Simulation summary

SiBOxNy glass (Si:B = 73:27, O:N = 27:73)
functional: DFT (r2SCAN)
remark: a learned potential made the glass
static dielectric constant ε0: 6.77

amorphous Fe56Nb16Si16Ta12
functional: DFT (r2SCAN)
remark: a learned potential made the glass
mass density ρm: 8.845 g/cm³
⟨CN⟩: 12.5
mean bond length ⟨d⟩: 2.690 Å
ΔE_form: -0.0531 eV/atom

Ge11In12Te77 glass
functional: r2SCAN+rVV10
remark: a learned potential made the glass
mass density ρm: 5.695 g/cm³
E-modulus: 22.5 GPa
⟨CN⟩: 2.75
mean bond length ⟨d⟩: 2.806 Å
ΔE_form: -0.0327 eV/atom

HfSiOxNy glass (Hf:Si = 53:47, O:N = 78:22)
functional: r2SCAN+rVV10
remark: a learned potential made the glass
mass density ρm: 6.208 g/cm³
E-modulus: 120 GPa
mean cationic coordination number ⟨CN⟩: 5.07
mean bond length ⟨d⟩: 1.950 Å
ΔE_form: -2.86 eV/atom

Hf0.63La0.37O1.815 glass
functional: DFT (r2SCAN)
remark: a learned potential made the glass
static dielectric constant ε0: 21.7

HfSiOxNy glass (Hf:Si = 92:8, O:N = 84:16)
functional: DFT (r2SCAN)
remark: a learned potential made the glass
static dielectric constant ε0: 20.5

Si0.55Al0.28Ca0.17O1.69 glass
functional: r2SCAN with HSE06's shift
remark: a learned potential made the glass
calculated Tauc gap energy ET: 6.65 eV
refractive index at a wavelength of 633 nm: 1.561

amorphous As40Te42Se18
functional: r2SCAN with HSE06's shift
remark: a learned potential made the glass
refractive index at a wavelength of 1550 nm: 3.649

Hf0.5Sr0.5O1.5 glass
functional: r2SCAN with HSE06's shift
remark: a learned potential made the glass
calculated Tauc gap energy ET: 5.17 eV
refractive index at a wavelength of 633 nm: 1.907

Ga14Ge29Se57 glass
functional: DFT (r2SCAN)
remark: a learned potential made the glass
static dielectric constant ε0: 15.2

Hf0.62Si0.2Al0.18O1.91 glass
functional: DFT (r2SCAN)
remark: a learned potential made the glass
static dielectric constant ε0: 14.3

amorphous As35Se65
functional: r2SCAN with HSE06's shift
remark: a learned potential made the glass
refractive index at a wavelength of 1550 nm: 2.835

Ti0.67Si0.21Hf0.12O2 glass
functional: r2SCAN with HSE06's shift
remark: a learned potential made the glass
calculated Tauc gap energy ET: 4.23 eV
refractive index at a wavelength of 633 nm: 2.142

Ge10Sb36Te54 glass
functional: r2SCAN with HSE06's shift
remark: a learned potential made the glass
refractive index at a wavelength of 1550 nm: 5.001

amorphous In49Ga34Sn17 oxide
functional: r2SCAN+rVV10
remark: a learned potential made the glass
mass density ρm: 6.345 g/cm³
E-modulus: 113 GPa
mean cationic coordination number ⟨CN⟩: 5.34
mean bond length ⟨d⟩: 2.063 Å
ΔE_form: -1.85 eV/atom

Zn0.6In0.3W0.1O1.35 glass
functional: r2SCAN with HSE06's shift
remark: a learned potential made the glass
refractive index at a wavelength of 633 nm: 2.095

amorphous Mo78Ti17N5
functional: DFT (r2SCAN)
remark: a learned potential made the glass
mass density ρm: 8.856 g/cm³
⟨CN⟩: 12.6
mean bond length ⟨d⟩: 2.862 Å
ΔE_form: 0.133 eV/atom

In0.44Zn0.22Mg0.19Sn0.15O1.37 glass
functional: r2SCAN with HSE06's shift
remark: a learned potential made the glass
refractive index at a wavelength of 633 nm: 2.055

amorphous Ni55P23Si22
functional: DFT (r2SCAN)
remark: a learned potential made the glass
mass density ρm: 6.229 g/cm³
⟨CN⟩: 9.48
mean bond length ⟨d⟩: 2.435 Å
ΔE_form: -0.340 eV/atom

Ta0.64Zr0.15Ba0.13Si0.08O2.19 glass
functional: r2SCAN with HSE06's shift
remark: a learned potential made the glass
calculated Tauc gap energy ET: 4.90 eV
refractive index at a wavelength of 633 nm: 2.015

ZrHfOxNy glass (Zr:Hf = 58:42, O:N = 80:20)
functional: r2SCAN+rVV10
remark: a learned potential made the glass
mass density ρm: 7.263 g/cm³
E-modulus: 147 GPa
mean cationic coordination number ⟨CN⟩: 6.23
mean bond length ⟨d⟩: 2.137 Å
ΔE_form: -3.25 eV/atom

amorphous Ca40Si38Al22 oxide
functional: r2SCAN+rVV10
remark: a learned potential made the glass
mass density ρm: 2.759 g/cm³
E-modulus: 77.2 GPa
mean cationic coordination number ⟨CN⟩: 4.83
mean bond length ⟨d⟩: 2.035 Å
ΔE_form: -3.22 eV/atom

amorphous Si85Y15 oxide
functional: r2SCAN+rVV10
remark: a learned potential made the glass
mass density ρm: 2.722 g/cm³
E-modulus: 76.9 GPa
mean cationic coordination number ⟨CN⟩: 4.28
mean bond length ⟨d⟩: 1.753 Å
ΔE_form: -3.08 eV/atom

amorphous Hf76Ti19Al5 oxide
functional: DFT (r2SCAN)
remark: a learned potential made the glass
static dielectric constant ε0: 19.2

Hf0.77Mg0.23O1.77 glass
functional: DFT (r2SCAN)
remark: a learned potential made the glass
static dielectric constant ε0: 17.5

amorphous Ga42Si29Zn29 oxide
functional: r2SCAN with HSE06's shift
remark: a learned potential made the glass
refractive index at a wavelength of 633 nm: 1.756

In0.86Zn0.14O1.43 glass
functional: DFT (r2SCAN)
remark: a learned potential made the glass
static dielectric constant ε0: 16.6

Sn0.56Zn0.31Mg0.13O1.56 glass
functional: r2SCAN+rVV10
remark: a learned potential made the glass
mass density ρm: 6.084 g/cm³
E-modulus: 125 GPa
mean cationic coordination number ⟨CN⟩: 5.31
mean bond length ⟨d⟩: 2.051 Å
ΔE_form: -1.83 eV/atom

Hf0.62Zr0.21La0.17O1.915 glass
functional: r2SCAN with HSE06's shift
remark: a learned potential made the glass
calculated Tauc gap energy ET: 5.30 eV
refractive index at a wavelength of 633 nm: 2.106

As46Se54 glass
functional: r2SCAN with HSE06's shift
remark: a learned potential made the glass; this method failed a lab check: Tauc gap, between like materials
calculated Tauc gap energy ET: 1.49 eV

amorphous Al40Hf38Y22 oxide
functional: r2SCAN with HSE06's shift
remark: a learned potential made the glass
calculated Tauc gap energy ET: 5.68 eV
refractive index at a wavelength of 633 nm: 1.937

Ge39S22Te39 glass
functional: r2SCAN with HSE06's shift
remark: a learned potential made the glass
refractive index at a wavelength of 1550 nm: 3.890